GdMg2Co (space group Cmcm) by r²SCAN => bulk modulus 51 GPa
Zr3O (space group R32) by r2SCAN+rVV10 => bulk modulus 143 GPa